Calculated properties

When a (010) film of TaZrC₂ (~9 Å thick, outermost Ta replaced by Al) is calculated with GGA-PBEsol, the WF is 4.3 eV.
We ran r²SCAN on the (101) surface of Ba2Zn (space group I4/mcm) (13.7 Å film) and found that its WF is 2.4 eV.
When a (0 1 0)-oriented ordered Si₀.₅Ge₀.₂₅Sn₀.₂₅ surface (space group No. 42) (H-terminated 14.5 Å slab) is calculated with LDA, the E_vac − E_CBM is 4.0 eV.
We ran GGA-PBEsol on RbMgBi (space group P4/nmm) and found that its effective mass of electrons is 0.06 m0.
We ran HSE12s on a substitutional ruthenium impurity at the niobium site (RuNb) in NbLaNaKO₅ (space group No. 129) (sublattice concentration 1/4) and found that its calculated maximum bandgap in the neighbourhood of the Fermi energy is 3.192 eV, its calculated highest occupied to lowest unoccupied eigenvalue gap is 3.192 eV and its total spin magnetic moment of the cell is 3 Bohr magnetons.
We ran LDA (VWN) on a (110) film of HgPt (ca. 8 Å thick) and found that its D(E) averaged from about 0.2 eV below to about 0.2 eV above EF is 0.349 states/eV per atom.
We ran HISS+SOC on a sheet of HfAg₂Cl₆ (space group No. 162) (4L) and found that its calculated Eg (direct) is 4.868 eV.
When the (100) surface of PtTe5 (space group Cmmm) (4.1 Å film) is calculated with GGA-PBEsol, the surface energy σ is 0.4 J m⁻².
We ran r²SCAN on Pb substituting for In in Ti4InN (space group P21/m) (1 in 4) and found that its energy of substitution is 0.6 eV.
When a neutral Ag vacancy in Pd7Ag (space group Fm-3m) (32-atom cell) is calculated with SCAN, the D(E) averaged from about 0.4 eV below to about 0.4 eV above EF is 1.342 states/eV per atom.
We ran r²SCAN on a neutral selenium vacancy (VSe) (site 3 of 3) in Ba₂Se₃ (space group No. 36) (Se-rich limit, 30-atom supercell) and found that its formation energy E_f is 0.5 eV.
When S substituting for Se in Y3Se2 (space group P-3m1) (1 in 14) is calculated with HSE, the energy of substitution is -0.4 eV.
When the (10-10) surface of Sc2S (space group P63/mmc) (11.9 Å film) is calculated with PET-OMat-S (machine-learned potential), the surface energy σ is 1.1 J m⁻².
We ran GGA-PBEsol on a substitutional vanadium impurity at the titanium site in AuCo₄Ti (space group No. 216) (sublattice concentration 1/4) (remark: doubtful) and found that its energy of substitution is 1.2 eV.
We ran r2SCAN+SOC on a (0 1 0)-oriented Al₅Rh₆Hf surface (space group No. 65) (18.9 Å thick) (remark: doubtful: it includes the strain energy of another functional's geometry) and found that its surface energy σ is 1.9 J m⁻².
When a (1 0 0)-oriented SnSrS₂ surface (space group No. 11) (4.2 Å thick) is calculated with LDA (remark: doubtful: it includes the strain energy of another functional's geometry), the surface energy σ is 0.6 J m⁻².